DFT results

1. scandium monoxide (ScO) [Pmmn, orthorhombic], (101) slab, outermost layer 2 O, subsurface O: r²SCAN WF 3.22 eV
2. hexagonal lanthanum hydroxide, (10-10) slab, outermost layer O, subsurface 2 H, from the bulk band edges: HSE06 IP 6.52 eV
3. stannite CuGaSe<sub>4</sub>Zn<sub>2</sub> [I-42m, tetragonal], (110) slab, outermost layer CuGaSe<sub>2</sub>, subsurface Zn<sub>2</sub>Se<sub>2</sub>, from the bulk band edges: r²SCAN IP 5.29 eV
4. dehydroxylated pyrophyllite (Al<sub>2</sub>O<sub>11</sub>Si<sub>4</sub>) [P-1, triclinic], (001) slab, outermost layer 2 O, subsurface O, from the bulk band edges: r²SCAN+rVV10 electron affinity χ 2.42 eV
5. aluminum nitride (AlN), phosphorus at the nitrogen position (P<sub>N</sub>): r²SCAN with HSE06 band edges (+3/+2) defect level above the top of the valence band 0.45 eV, (+3/+2) defect level below the bottom of the conduction band 5.15 eV, (+2/+1) defect level above the top of the valence band 0.49 eV, (+2/+1) defect level below the bottom of the conduction band 5.11 eV, (+1/0) defect level above the top of the valence band 1.17 eV, (+1/0) defect level below the bottom of the conduction band 4.43 eV
6. ClGaTe [Pnnm, orthorhombic], native tellurium interstitial (Te<sub>i</sub>): HSE06 (remark: further charges may be stable) (+4/+3) defect level above the top of the valence band 0.18 eV, (+4/+3) defect level below the bottom of the conduction band 2.85 eV, (+3/+2) defect level above the top of the valence band 0.21 eV, (+3/+2) defect level below the bottom of the conduction band 2.81 eV, (+2/0) defect level above the top of the valence band 0.90 eV, (+2/0) defect level below the bottom of the conduction band 2.13 eV
7. PdTe<sub>0.75</sub>Bi<sub>0.25</sub> [P6<sub>3</sub>/mmc, hexagonal], randomly mixed alloy: r²SCAN atomic volume 22.0 A^3/atom
8. AgCu<sub>3</sub>In<sub>4</sub>Te<sub>8</sub> [P1, triclinic], (-211) slab, outermost layer a half layer of Te, subsurface AgCu<sub>3</sub>In<sub>4</sub>Te<sub>4</sub>, from the bulk band edges: r²SCAN+rVV10 IP 4.84 eV
9. B<sub>2</sub>FeTa<sub>2</sub> [P4/mbm, tetragonal], (110) slab, outermost layer a half layer of B, subsurface Ta: r²SCAN WF 4.60 eV
10. monoclinic hafnia, magnesium–strontium defect pair (Mg<sub>Hf</sub>–Sr<sub>Hf</sub>): r²SCAN (remark: the host may rearrange around Mg_Hf–Sr_Hf(+1); a lower state of Mg_Hf–Sr_Hf(+1) may be missing; the host may rearrange around Mg_Hf–Sr_Hf(0)) (+1/0) defect level above the top of the valence band 0.06 eV
11. MoSe<sub>16</sub>W<sub>7</sub> [P-6m2, hexagonal], antisite selenium on the molybdenum sublattice (Se<sub>Mo</sub>): r²SCAN+rVV10 with HSE06 band edges zero-phonon line energy E<sub>ZPL</sub> for capture of a hole by the defect with charge -1 0.88 eV, relaxation energy E<sub>rel</sub> (hole capture, initial charge -1) 0.03 eV, peak photon energy emitted if hole capture by the -1 charge state is radiative 0.85 eV, full width at half maximum of the emission band at room temperature for hole capture at charge -1 0.10 eV
12. AgNSr<sub>6</sub> [C2/m, monoclinic]: r²SCAN+rVV10 E<sub>form</sub> -0.27 eV/atom
13. Mg<sub>2</sub>Mo<sub>3</sub>O<sub>8</sub> [P6<sub>3</sub>mc, hexagonal], rhenium at the molybdenum position (Re<sub>Mo</sub>): r²SCAN with HSE06 band edges (remark: further charges may be stable) full width at half maximum of the emission band at room temperature for hole capture at charge 0 0.47 eV
14. Ir<sub>3</sub>Si<sub>4</sub> [Pnma, orthorhombic], dilute P dopant: r²SCAN (remark: it replaces Si) E<sub>sol</sub> at the solubility limit 0.92 eV, misfit volume ΔV -0.1 Å³ per solute atom
15. SrCuSeF [P4/nmm], (101) surface, ending in Sr over CuF, from the bulk band edges: r²SCAN electron affinity χ 0.73 eV
16. BCl<sub>2</sub>O<sub>3</sub>RbZn<sub>2</sub> [R32, rhombohedral], fluorine at the oxygen position (F<sub>O</sub>), under the most favorable growth conditions for the defect: r²SCAN with HSE06 band edges formation energy at the VBM for charge state +1 -2.01 eV, formation energy at the VBM for charge state 0 2.33 eV, formation energy at the VBM for charge state -1 5.91 eV
17. Al<sub>2</sub>BaO<sub>14</sub>P<sub>4</sub> [P-1, triclinic], oxygen vacancy defect (Vac<sub>O</sub>), lattice site 2i, frac. coords [0.07, 0.68, 0.26]: r²SCAN with HSE06 band edges (-1/-2) defect level above the top of the valence band 6.81 eV, (-1/-2) defect level below the bottom of the conduction band 0.67 eV
18. BaCu2Se2 [Pnma], Se vacancy, site 4c at 0.34 0.25 0.46: DD-RSH-CAM (remark: further charges may be stable) (+2/0) defect level above the top of the valence band 0.72 eV, (+2/0) defect level below the bottom of the conduction band 1.38 eV, (0/-1) defect level above the top of the valence band 1.78 eV, (0/-1) defect level below the bottom of the conduction band 0.32 eV
19. cesium hexafluoroantimonate (CsSbF<sub>6</sub>) [R-3, rhombohedral], oxygen at the fluorine position (O<sub>F</sub>): HSE06 (+1/0) defect level above the top of the valence band 1.70 eV, (+1/0) defect level below the bottom of the conduction band 6.16 eV, (0/-1) defect level above the top of the valence band 5.20 eV, (0/-1) defect level below the bottom of the conduction band 2.65 eV
20. Ba<sub>2</sub>CaO<sub>6</sub>Si<sub>2</sub> [R-3m, rhombohedral], (0001) slab, outermost layer Si, subsurface Ba, from the bulk band edges: r²SCAN IP 5.24 eV
21. ZrRuP [Pnma], (001) surface, ending in Ru over P: r²SCAN outward shift δz of outer Ru atoms with respect to mid-slab -0.32 angstrom
22. copper(I) vanadate (Cu<sub>3</sub>VO<sub>4</sub>) [I-42m, tetragonal], (001) slab, outermost layer a half layer of Cu, subsurface 2 O, from the bulk band edges: r²SCAN IP 4.35 eV
23. Co<sub>4</sub>Pt<sub>5</sub> [I4/mmm, tetragonal], dilute Al dopant: r²SCAN (remark: it replaces Co) E<sub>sol</sub> at the solubility limit 0.38 eV, misfit volume ΔV 3.4 Å³ per solute atom
24. GeO<sub>6</sub>SbSc [P4<sub>2</sub>nm, tetragonal], antimony vacancy defect (Vac<sub>Sb</sub>): r²SCAN with HSE06 band edges number of unpaired spins in charge state -4 1, number of unpaired spins in charge state -5 0.00